Simulation summary

[r2SCAN ΔSCF on HSE06 geometries] Si3N4 on the polar faces of GaN, N atom (bonded to 4 Si at 1.78 to 1.96 Å; 2.1 Å from the defect's centre; 4.1 Å into the amorphous Si3N4 from the interface at the N face (000-1) of GaN) at an N vacancy (charge +3; 4.0 Å into the amorphous Si3N4 from the interface at the N face (000-1) of GaN) in a stack (remark: atoms' shifts narrowly missed their lab check; one small model of the interface): ΔEB(N 1s) relative to the same atom in the defect-free system = 2.72 eV
[PBEsol ΔSCF on r2SCAN+rVV10 geometries] bare Mo(110) slab, surface Mo atom (bonded to 10 Mo, and to C of the adsorbate; level with the adsorbate-free surface's top heavy atom) beside intact adsorbed Ru(EtCp)2, 0.89 nm⁻² coverage (remark: its lab check passed, but had no case like this; partly dissociated, with a bond stretched by over 18%): binding energy of the Mo 3d5/2 photoemission line (zero at the Fermi level, calibrated using one measured line) = 227.69 eV, binding energy offset of the molybdenum 3d5/2 photoemission peak from the substrate's own peak = -0.20 eV
[harmonic transition-state theory on r2SCAN+rVV10//rev-vdW-DF2] CH3CH2I* → CH2CH2I* + H* step on the (111) facet of Rh precovered with 1.3 hfac per nm², 1.57 nm² cell, hfac: hexafluoroacetylacetonate (remark: the same calculation in rev-vdW-DF2 missed its lab check on clean surfaces' barriers; an adsorbed state may be short-lived; the slab's lower magnetic state isn't used; further bonds break past the saddle): log₁₀(k_−1/s⁻¹), reverse step, per site with θ = 1 for each reacting adsorbate, T = 300 °C = 8.0
[optB86b-vdW on r2SCAN geometries] zirconium nitride (space group Fm-3m), vacancy-mediated migration of Fe, substitutional on the Zr site, paired with a Zr vacancy, chemical potentials limited by the elemental phases or spontaneous vacancy formation, competing compounds neglected (remark: the same calculation in r2SCAN missed its lab check; diffusion in real samples may be far faster): activation energy of diffusion with equilibrium vacancies, Zr-rich = 5.69 eV, activation energy of diffusion with equilibrium vacancies, N-rich = 2.87 eV
[binary-encounter-Bethe (BEB) theory on G0W0 levels//ωB97X-D3(BJ)] gaseous SeO2(OH), name: hydroxodioxoselenium (remark: not checked against measurements): position of the maximum in the electron ionisation cross-section = 91 eV
[r2SCAN+rVV10] t-Hf0.25Zr0.75O2:Ga (P42/nmc) with 12.5% Ga on the cation sublattice and 3.12% charge-compensating V_O on the O sublattice, fully relaxed Zr21Hf7Ga4O62 supercell, one special quasi-random structure (remark: the tetragonal cell is distorted, and is tetragonal only on average): average dynamical charge of Ga, Born (transverse) = 3.29 e, average dynamical charge of Zr, Born (transverse) = 5.31 e, average dynamical charge of Hf, Born (transverse) = 5.20 e, average dynamical charge of O, Born (transverse) = -2.60 e
[HSE06 hybrid DFT] hexagonal La2O3 (space group P-3m1), C on O's site, net spin 1 μB at charge +5 and 0 μB at charge +4, in a metastable form at charge +5 (remark: it has rearranged away from the named sites; one charge is never the lowest (negative U); an unsure charge correction; such energies were too low in their lab check): Eem^vert (e⁻ capture, initial q = +5) = 3.08 eV
[LAK on r2SCAN geometries] 3C-SiC (F-43m) with Zn on 3.12% of the C sites (1.5×10²¹ cm⁻³), periodic array of neutral dopants, at the undoped r2SCAN lattice, no spin-orbit coupling (remark: not checked against measurements; the valence band edge is ill-defined): calculated mean energy of the lowest majority-channel dopant-induced gap band relative to the valence-band maximum = 1.02 eV, calculated low-energy edge of the first majority-channel impurity band in the forbidden gap, referenced to the valence band edge = 0.87 eV, calculated top of the lowest majority-spin impurity-derived gap band above Ev = 1.49 eV, occupancy f of the lowest majority-spin impurity band (IB) in the gap = 100 %, share on Zn of the lowest majority-spin impurity band in the gap = 30 %, Zn-neighbor fraction of the lowest majority-spin IB in the gap = 29 %
[RPBE on rescaled r2SCAN geometries] titanium monosilicide (space group Pnma), V_Si–S complex (remark: not checked against measurements): log10 of the vacancy concentration per host atom required to trap 50% of the S at 100 °C = -67.0, log10 of the vacancy concentration per host atom required to trap 50% of the S at 400 °C = -37.4, log10 of the vacancy concentration per host atom required to trap 50% of the S at 800 °C = -23.7
[r2SCAN on HSE06 geometries] silicon, complex formed by substitutional Se and substitutional Sn (SeSi–SnSi), charge +1, spin 1/2, about C3v symmetry, nucleus: Si with 4 Si at 2.35 to 2.36 Å, 5.81 Å from the atom with the most spin, mean of 3 alike (remark: probably depends on the cell's size; the isotropic part lacks core polarization): isotropic hyperfine interaction with the ²⁹Si nucleus = -14.1 MHz, ²⁹Si anisotropic hyperfine parameter b (with A∥ = a + 2b) = -0.39 MHz
[HSE06 hybrid DFT] polar orthorhombic hafnia (space group Pca21), complex formed by C replacing O and Y replacing Hf (CO–YHf), charge state 0, total spin 1/2, O site with CN = 4 (avg. O–Hf 2.18 Å), point group ≈ C1 (remark: the electron may be partly the host's own): summed spin population Σρ(C) = 0.66 electrons, summed spin population Σρ(Hf) = 0.08 electrons, summed spin population Σρ(O) = 0.23 electrons, summed spin population Σρ(Y) = 0.03 electrons
[PBEsol ΔSCF on HSE06 geometries] model 2 of the SiO2/Si(001) interface, O atom (bonded to 2 Si at 1.62 to 1.64 Å with an angle of 133°; 2.6 Å from the defect's centre; 1.5 Å into the amorphous SiO2 from the interface) at interstitial H (charge 0; spin moment 1 μB; 0.1 Å into the Si from the interface) in a stack (remark: atoms' shifts narrowly missed their lab check; one small model of the interface): initial-state contribution to the O 1s core-level shift relative to the mean line position inside defect-free amorphous SiO2 = 0.18 eV, O 1s CLS, screening part (ref. mean line inside defect-free a-SiO2) = -0.79 eV